Calculated properties

1. BF3 adsorbate on a bare m-HfO2(001) slab, coverage 0.95 per nm², intact: r2SCAN+rVV10 (remark: partly dissociated, with a bond stretched by over 18%; the surface is metastable, as it has a lower form; at best metastable, as a reacted form is lower in r2SCAN+rVV10; a bond of the surface opens) surface distortion energy 1.06 eV, E_def(adsorbate) 3.06 eV, E_int between the deformed adsorbate and surface -7.23 eV, E_ads,nl (nonlocal dispersion part of the adsorption energy) -0.26 eV, ΔZPE_ads 0.02 eV, highest harmonic vibrational frequency of the adsorbate 1356 cm⁻¹